PdInSb in P3m1, #156 / OFR2 / density of states within about 0.2 eV of the Fermi level: 0.433 states/eV per atom / mean Fermi velocity: 9.213 10⁵ m/s
MgZn2O3 in Immm, #71 / GGA-PBEsol / energy of formation: -1.84 eV/atom